crystal; space group; functional; remark; bulk modulus [GPa]
Al1 Ga1 P1 Sb1; Pmm2; PET-MAD-S 1.6 (machine-learned potential); -; 62
As3 In4 N1; P-43m; DFT-PBE; doubtful: differences from other cells or methods may come from unequal k-meshes, smearings or other settings; 59
Al5 B2 N7; R3m; PET-OMat-S (machine-learned potential); -; 214
double perovskite caesium silver indium bromide; Fm-3m; DFT-PBEsol; -; 29